Simulation summary

We ran rev-vdW-DF2//r2SCAN+rVV10 on the etch step (*N)2(*NH)SiF + HF(g) + HF(g) → (*N)(*NH)SiF2 + *NH + HF(g) (HF breaking the Si-N back bond (to *N), with a second HF as the proton's relay) on amorphous Si3N4 with 4.3 F and 4.3 NH per nm² (at the Si that starts bonded to F at 1.59, N at 1.69, N at 1.80 and N at 1.84 Å, whose 1.80 Å bond breaks, 1.16 nm² cell) (remark: not checked against measurements; one patch of a glass that a learned potential made; one site of one small amorphous model; the surface is metastable, as it has a lower form) and found that its combined adsorption energy E_ads of both molecules in the pre-reaction complex (negative if favourable) is -1.09 eV and its energy of reaction for the most favourable site examined, with reactants and products at infinite separation is -1.93 eV.